formula  system  functional  remark  activation energy from the adsorbed state [eV]  relative energy of the transition state, with the separated reactants as zero [eV]  E_a,rev [eV]
amorphous SiO2 with 4.1 OH per nm²  etch step (*O)2SiF(OH) + HCl(g) → (*O)SiClF(OH) + *OH (HCl breaking the Si-O back bond), at a site where one Si atom starts bonded to F at 1.59, O at 1.59, O at 1.61, O at 1.63 Å, 1.45 nm² cell  HSE06-D3(BJ)//r2SCAN+rVV10  r2SCAN+rVV10 missed its lab check on barriers; one patch of a glass that a learned potential made; one site of one small amorphous model; the reference surface relaxed to a lower form; the surface is metastable, as it has a lower form  1.37  0.87  0.52